Calculated properties

| Crystal | Space group | Case | Functional | Remark | Result |
|---|---|---|---|---|---|
| a-SiO2 with 4.1 surface OH sites per nm² | - | band of the symmetric Si-Cl stretch of Cl bonded to Si (one mode per cell) at the reacting site after the step O-H* + SiHCl3 → O-SiHCl2* + HCl, 1.5 nm² cell | rev-vdW-DF2 | not checked against measurements; one small patch, and a learned potential made the glass; the product may have lower forms; less sure, as it couples to atoms that were held | surface-normal component of the infrared intensity per cell 0.1 km/mol |
| hexagonal GeO2 | - | Mg_Ge center, net spin 0 μB at charge 0 and 1 μB at charge -1, in a metastable form at charge -1 | r2SCAN | it has rearranged away from the named sites; one vibration describes it poorly; from an extrapolated curve; such values missed their lab check | Huang–Rhys S of the final charge state -1 after a vertical transition at the geometry of charge state 0 71 |
| non-crystalline In–Ga–Zn oxide with [In]:[Ga]:[Zn] = 5:1:3 | - | In atom (bonded to 5 O; 2.07 Å from the defect) at an O vacancy with one H 3.7 Å away (charge +1; as H on metal; the missing O was bonded to 3 In and 1 Zn; the metals nearest to the vacant site are Zn at 1.6 Å, In at 2.1 Å, In at 2.6 Å, Zn at 3.0 Å and In at 3.0 Å) | LAK on r²SCAN geometries | such values missed their lab check, which had only other elements; a learned potential made the glass; the sign means little, as η is near 1 | quadrupole coupling constant C_Q of ¹¹⁵In 181 MHz |
| Ge(001)–GeO2 interface | - | Ge atom (bonded to 1 O at 1.78 Å and 3 Ge at 2.47 to 2.54 Å; 1.5 Å from the defect's centre; 1.2 Å into the Ge from the interface) at an O vacancy (charge 0; 0.1 Å into the amorphous GeO2 from the interface) in a stack | HSE06 ΔSCF | atoms' shifts narrowly missed their lab check; one small model of the interface | EB(Ge 2p, with defect) − EB(Ge 2p, same atom without defect) -0.20 eV |
| mixed adlayer of H2S, SH and H on sphalerite-structure ZnS(110), formed by adsorbing one molecule per top-layer Zn and dissociating a third of the molecules | - | band of the rock of SH2 bonded to Zn (mixed with the wag of SH2 bonded to Zn; the lower in wavenumber of 2 such; one mode per cell) at the reacting site after the step S-H* + HfCl4 → S-HfCl3* + HCl, 1.2 nm² cell | r²SCAN+rVV10 | the product may have lower forms | fraction of the band's vibrational character from the assigned motion 75 % |
| an extra Y atom in organosilicate glass (SiCOH) with one methyl group to three Si | - | charge +1, mean over cells | r²SCAN+rVV10 on r²SCAN geometries | not checked against measurements; the glass is a bond-switching model; a lower path may be missing; a saddle is unconfirmed | Em (10 Å, from lowest-energy site) 3.50 eV |
| amorphous oxide of In and Ga in the atomic ratio 1:2 | - | In atom (with a share of the trapped electrons; neighbours O at 2.12, 2.14 and 2.16 Å; nearest metal Ga at 2.74 Å; 1.78 Å from the defect) at an O vacancy (charge 0; the missing O was bonded to 2 In and 1 Ga; nearest metals In at 1.8 Å, Ga at 1.8 Å, In at 2.5 Å, Ga at 3.6 Å and Ga at 3.6 Å) | LAK ΔSCF on r²SCAN geometries | not checked against measurements; a learned potential made the glass | EB(In 3d) − ⟨EB(In 3d, defect-free film)⟩ 0.04 eV |
| exit-channel complex of the gas-phase TaCl5 + Ga(CH3)3 → Ta(CH3)Cl4 + Ga(CH3)2Cl ligand exchange | - | singlet | ωB97M-V//ωB97X-D3(BJ) | not checked against measurements | enthalpy minus the summed enthalpies of the isolated reactants, all at 298 K -90.9 kJ mol⁻¹ |
| the reaction NiCp2* → Ni(cyclo[CCHCHCHCH])(Cp)* + H* on Al-terminated Ni2Al3(10-11) | - | - | r²SCAN+rVV10//rev-vdW-DF2 | this method puts whole depositions too far uphill | reaction energy with each species adsorbed separately -2.48 eV |
| Ir(CH2CHCH2)3* → Ir(CH2CHCH2)2(CH2CCH2)* + H* on Ir(111) precovered with 5.0 O/nm² | - | 1.61 nm² cell | optB88-vdW//rev-vdW-DF2 | the same calculation in rev-vdW-DF2 missed its lab check on clean surfaces' barriers | activation energy from the adsorbed reactant 0.47 eV; change in transition-state energy from the clean surface, with both energies relative to the gas 0.04 eV |
| cubic Y2O3 | Ia-3 | Cl on O's site, net spin 0 μB at charge +1 and 1 μB at charge 0 | HSE06 + one-dimensional multiphonon theory | from an extrapolated curve; near or past the s-wave limit, so it only shows fast capture; such values missed their lab check badly, and real capture can be far faster | direct NMP electron capture cross section, 300 K, charge state +1 2e-13 cm²; direct NMP electron capture cross section, 150 K, charge state +1 3e-13 cm²; direct NMP electron capture cross section, 450 K, charge state +1 1.6e-13 cm²; nonradiative electron capture coefficient at 300 K, direct multiphonon emission, for a center initially in charge state +1 3.3e-06 cm³/s; thermal activation energy of σn near 300 K, electron capture at q = +1 -0.01 eV |
| Ni2Si | Pnma | vacancy-mediated migration of Ag, on Ni's site, paired with a vacancy of Ni, axes b < a < c | r2SCAN | not checked against measurements; activation energies built on it missed their lab check | energy barrier for migration parallel to [010] 1.30 eV; upper limit of the migration energy within the (001) plane 1.45 eV; upper limit on the migration energy for diffusion in all three dimensions 1.65 eV; highest saddle-point energy for solute jumps, relative to the most stable solute–vacancy pair 1.25 eV |